Simulation summary

r2SCAN on r2SCAN+rVV10 geometries gives reacted O3 (split into O (on N) and O2 (on Si)) on amorphous Si3N4 with 4.3 F and 4.3 NH per nm² (coverage 0.86 per nm²) (remark: one small patch, and a learned potential made the glass; the surface is metastable, as it has a lower form; other products may be lower) a vacuum level (VL) shift due to the adsorbate, referenced to the adsorbate-free surface of 0.86 eV. RPBE//rev-vdW-DF2 gives the bond-breaking step (CH$_{3}$)$_{3}$CNH$_{2}$* → CH$_{3}$C(CH$_{2}$)(CH$_{3}$)NH$_{2}$* + hydrogen adatom on ruthenium (0001) with a preadsorbed CH$_{3}$ density of 5.9 nm⁻² (1.02 nm² cell) a TS energy shift, covered minus clean surface, gas-referenced of 1.14 eV. LAK on r2SCAN geometries predicts that an O atom (bonded to 3 Ga; 3.43 Å from the defect) at an O vacancy holding one H (charge -1; as H on metal; the missing O was bonded to 1 In and 3 Ga; nearest metals Ga at 1.7 Å, Ga at 1.9 Å, Ga at 2.2 Å, In at 2.5 Å and Ga at 3.4 Å) in amorphous indium-gallium oxide (1:2 In:Ga) (remark: such values missed their lab check; a learned potential made the glass; it may ionize in a larger cell; metals trap two of the electrons, and in HSE06 such forms are almost never as stable as charge +1) has a NQCC C_Q for ¹⁷O of 3.85 MHz. transition-state theory on rev-vdW-DF2//r2SCAN+rVV10 gives the reaction PH3(g) → PH2* + H* (dissociative adsorption; PH2 goes to the Ga atom and H to the As atom) at two top atoms that face each other across a trough (bare Ga and bare As) on clean GaAs (110) facet (1.35 nm² cell) (remark: r2SCAN+rVV10 missed its lab check on barriers) a log10 of the gas-surface reaction rate in s⁻¹ per free site at a reactant gas pressure of 1 Torr and 400 °C of 2.4, a log10 of the gas-surface reaction rate in s⁻¹ per free site at a reactant gas pressure of 1 Torr and 550 °C of 2.4, a log10 of the gas-surface reaction rate in s⁻¹ per free site at a reactant gas pressure of 1 Torr and 700 °C of 2.4, a log10[k(400 °C)/s⁻¹], starting from the adsorbed state of 8.2, a log10[k(550 °C)/s⁻¹], starting from the adsorbed state of 9.0 and a log10[k(700 °C)/s⁻¹], starting from the adsorbed state of 9.5. rev-vdW-DF2 predicts that CH$_{3}$NH* dissociating to CH$_{3}$N* + H* on Al/Cu-terminated η2-CuAl(001) (b < c < a) (remark: not checked against measurements) has a ΔE of reaction with adsorbates at infinite separation of 0.68 eV. collision-limit rate theory on PW6B95-D3(BJ)//ωB97X-D3(BJ) predicts that the gas-phase ligand exchange Cu(dmap)2 + SiH3N(CH3)2 → Cu(N(CH3)2)(dmap) + SiH3OCH(CH2N(CH3)2)(CH3) (dmap: 1-dimethylamino-2-propoxide) (remark: not checked against measurements; no saddle was found, and the real rate may be far lower; a second search found a slower path, over a saddle) has an upper bound on log10(k$_{∞}$/cm³ molecule⁻¹ s⁻¹) at 100 °C of -14.7, an upper bound on log10(k$_{∞}$/cm³ molecule⁻¹ s⁻¹) at 200 °C of -13.3, an upper bound on log10(k$_{∞}$/cm³ molecule⁻¹ s⁻¹) at 300 °C of -12.3 and an upper bound on log10(k$_{∞}$/cm³ molecule⁻¹ s⁻¹) at 400 °C of -11.7. r2SCAN+rVV10 gives the reaction Si (adatom) + In (top layer) → Si (top layer) + In (adatom) (incorporation of an adatom) on clean InAs (110) facet (1.57 nm² cell) a Bader charge of Si as an adatom of 0.17 e and a Bader charge of Si in the topmost layer of 0.61 e. HSE06 ΔSCF on r2SCAN+rVV10 geometries gives a surface Ga atom (bonded to 3 O, and to O of the adsorbate; 0.2 Å below the adsorbate-free surface's top heavy atom) beside intact adsorbed MoO2Cl2 on bare β-Ga2O3(010) (coverage 0.73 per nm²) (remark: its lab check passed, but had no case like this; the surface is metastable, as it has a lower form; its calibration, in a metal, may not carry over; at best metastable, as a reacted form is lower) a Ga 2p3/2 binding energy (referenced to the vacuum level of the adsorbate-free surface, calibrated to one measured line) of 1122.79 eV.